DFT results

| Compound | Symmetry | Case | Functional | Remark | Result |
|---|---|---|---|---|---|
| InB3P4 | P-4m2, No. 115 | selenium-on-phosphorus substitution (Se_P) (next to 4 B), 12.5% Se | GGA-PBEsol | - | mean density of states in a window of roughly ±0.4 eV centred on EF 0.207 states/eV per atom |
| Ac2FeN3 | Immm, No. 71 | phosphorus-on-nitrogen substitution (P_N) (next to 2 Fe), 1 in 18 | MS-B86bl | doubtful: it includes the strain energy of another functional's geometry | ΔE_sub 1.10 eV |
| NaGeBiTe3 | P3m1, No. 156 | - | MACE-MPA-0 (machine-learned potential) | - | lowest optical phonon frequency at Γ (imaginary shown as negative) 43.93 1/cm |
| Pd3PtCu4 | Im-3m, No. 229 | - | PET-OMAD-S (machine-learned potential) | - | polycrystalline shear modulus in the Voigt-Reuss-Hill approximation 43.86 GPa; E_VRH 121.5 GPa; frequency of the highest optical mode at Γ in the computed cell 240.6 1/cm; ΔE_mix vs. Pm-3m PdCu and Pm-3m PtCu -10.62 meV/atom; ν (Hill average) 0.385 |
| Zr2Ag3 | I4/mmm, No. 139 | niobium-on-zirconium substitution (Nb_Zr), 1 in 10 | GGA-PBEsol | - | ΔE_sub 0.82 eV |
| Ta2Fe7NiRh2 | Cmm2, No. 35 | close pair | HSE12s | doubtful: it includes the strain energy of another functional's geometry | energy change ΔE on forming the pair from isolated defects -0.017 eV |
| Nb3VTe8 | R-3m, No. 166 | ultrathin sheet, 3 layers | rVV10 | not the ground state | magnetic moment per atom 0.21 μ_B/atom |
| CaPb2Br6 | - | neutral antisite lead on the bromine sublattice (Pb_Br) (next to 3 Pb) in a sheet, 27-atom cell | r²SCAN+rVV10 | doubtful | CBM depth below vacuum 4.45 eV |
| SnSiTe3 | P-1, No. 2 | arsenic-on-tellurium substitution (As_Te) (site 2 of 3), 1 in 18 | r²SCAN | doubtful | ΔE_sub 1.00 eV |
| Mn6Co5Pt | Immm, No. 71 | neutral cobalt vacancy (V_Co) (site 1 of 3), 24-atom cell, from the pure elements | HSE | doubtful: it includes the strain energy of another functional's geometry | defect formation energy 0.74 eV |
| Nb4VGa3 (101) | I4/mcm, No. 140 | 6.7 Å film | r²SCAN+SOC | - | theoretical VBM–CBM gap 0.00 eV |
| Ta3Ru3GeSi2 | P-62m, No. 189 | - | AM05 | doubtful: it includes the strain energy of another functional's geometry | heat of formation -0.58 eV/atom |